First-principles data

r2SCAN+rVV10+SOC gives Be on the Al site in C54 RuAl₂ (1 out of 32) a substitution energy of 1.1 eV.
r²SCAN gives the (11-20) surface plane of trigonal YbZn₂As₂ (P-3m1) (slab thickness = 4.1 Å) (remark: doubtful) an ionization potential of 3.6 eV.
BLYP gives Cd on the Na site in tetragonal CsNaSe (P4/nmm) (1 out of 8) (remark: doubtful: it includes the strain energy of another functional's geometry) a substitution energy of 1.8 eV.
GGA-PBEsol predicts that Ti2MoSb (P4/mmm) has a volume of 17 Å³ per atom.
r²SCAN predicts that the (11-20) surface of Rb4SSe (R-3m) (8.3 Å film) has an ionization potential of 3.5 eV.
HISS+SOC predicts that the neutral O interstitial in monoclinic Hg₂Zn₃Se₂Te₃ (Cm) (periodic cell with 30 atoms) has a theoretical widest gap near the Fermi level of 0.915 eV and a theoretical gap between filled and empty levels of 0.915 eV.
HSEsol predicts that the (010) surface plane of monoclinic Fe₂Nb₂O₇ (C2/m) (slab thickness = 8.1 Å) has a theoretical band gap of 2.7 eV.
GGA-PBEsol gives RuNiGeSi (P21) a volume of 13 Å³ per atom.
MS0 gives the (11-20) surface plane of trigonal NbMoN (P3m1) (slab thickness = 4.6 Å) (remark: doubtful: it includes the strain energy of another functional's geometry) a surface energy of 2.3 J/m².
rVV10 predicts that N on the S site (site 3 of 3) in monoclinic Ta₂WS₅Se (Cm) (1 out of 20) has a substitution energy of 1.4 eV.
r²SCAN gives orthorhombic Hf₃ZrMo₂Si₄ (Amm2) a density of states within about 0.4 eV of the Fermi level of 0.335 states/eV per atom, a shear modulus (Hill average) of 116.3 GPa, a Young's modulus (Hill average) of 287.1 GPa, an energy of mixing from Hf2MoSi2 and Zr2MoSi2 in the P4/mbm structure of 0.442 meV/atom, a Poisson's ratio (Hill average) of 0.234 and a longitudinal speed of sound in a polycrystal of 6.019 km/s.
PBEsol+D3 gives a nanosheet of trigonal LaH₂I (P-3m1) (1 monolayer) an electron affinity of 3.7 eV.